Simulation summary

Within SevenNet-l3i5 (machine-learned potential), a neutral O interstitial defect in orthorhombic PdTa$_2$Ti$_5$ [No. 42] (relative to the pure elements, supercell of 32 atoms) (remark: doubtful) is found to have an E$_{form}$ of -5.13 eV.

Within LDA, a neutral native Ge interstitial in monoclinic Ge$_7$S$_2$Se$_2$Te$_3$ [No. 8] (supercell size: 56 atoms) is found to have a calculated energy separation between the highest filled and lowest empty states of 0.000 eV.

W at the Mo position in scheelite-type barium molybdate (substituted fraction x = 1/4) was studied in r2SCAN, where its substitution energy equals -0.68 eV.

Within r2SCAN, Ti at the Al position (next to 8 Al and 3 Mn) in gamma2-Al$_8$Mn$_5$ [No. 160] (substituted fraction x = 1/16) (remark: doubtful: the cells may be in different spin or electronic states, so their differences needn't come from the stated change) is found to have a D(E) averaged from about 0.4 eV below to about 0.4 eV above E$_F$ of 0.548 states/eV per atom, a spin polarization near the Fermi level of -25.06 %, a total spin moment m$_s$ of the cell of 20.39 μ_B and a max. atomic spin moment m$_s$ of 3.524 μ_B.

The (100) surface of HfMoGe [Pnma] (10.4 Å film) was studied in PBEsol, where its E$_{vac}$ − E$_F$ equals 3.41 eV.

Within LDA, S at the Se position (site 1 of 5) in monoclinic ordered MoSe$_{1.25}$Te$_{0.75}$ [No. 8] (20% S substitution) is found to have a calculated max. energy gap near E$_F$ of 0.661 eV and a calculated energy separation between the highest filled and lowest empty states of 0.661 eV.

Within r2SCAN, Si at the Al position (site 3 of 3) in monoclinic Al$_5$InSc$_6$ [No. 12] (substituted fraction x = 1/10) is found to have a lattice constant a of 8.329 angstrom, a b of 14.43 angstrom, a length of lattice vector c of 4.808 angstrom, an avg. dopant–NN distance (8 neighbors) of 2.848 angstrom and a ΔV$_{atom}$/V$_{atom}$ of -0.374 %.

Within r2SCAN, the (110) surface of TiFe2Rh [F-43m] (6.2 Å film) (remark: doubtful: it includes the strain energy of another functional's geometry) is found to have a surface energy of 2.27 J m-2.